silanol-terminated SiO$_2$(101) in the α-cristobalite structure, α$_{OH}$ = 4.9 OH/nm² (single silanols only), reaction O-GaEt2* + H2O → O-GaEt(OH)* + C2H6 (co-reactant's ligand exchange; following O-H* + GaEt3 → O-GaEt2* + C2H6; the grafted Ga is bonded to one O and one OH of the surface), slab model with a 1.63 nm² lateral cell
functional: r2SCAN+rVV10
lower bound on the size of the imaginary frequency along the reaction coordinate at the TS: 1145 cm^-1

(Mg, Hf)-codoped w-AlN with Mg on 8.33% and Hf on 8.33% of cation sites, (0001) film, ε$_{xx}$ = ε$_{yy}$ = -2%, single SQS cell (Al$_{40}$Mg$_4$Hf$_4$N$_{48}$)
functional: r2SCAN meta-GGA
remark: the same calculation in r2SCAN+rVV10 missed its lab check
piezoelectric coupling coefficient k$_t$^2: 5.9 %

Ru(0001) (clean surface), reaction MoO2Cl2 → MoO2Cl* + Cl* at a full inhibitor layer of butylphosphonic acid (bound by BuPO3H2 → PC4H10O3* + ½ H2; 5.7 per nm²), 1.57 nm² of surface per supercell
functional: rev-vdW-DF2//r2SCAN+rVV10
remark: not checked against measurements; an inhibitor lifts off the surface, over an unknown barrier; includes a rearrangement of the surface; the inhibitors move aside, over an unknown barrier; the reference layer relaxed to a lower form; the top may be a constrained point on the way into the layer
TS energy relative to separated reactants: -0.20 eV

wurtzite GaN (P6$_3$mc), gallium vacancy, charge -2, spin 1/2, about Cs symmetry, nucleus: N with 3 Ga at 1.92 to 1.93 Å, with the most spin
functional: r2SCAN on HSE06 geometries
¹⁴N NQCC: 3.56 MHz
net spin within the atom's Voronoi cell: 0.784 electrons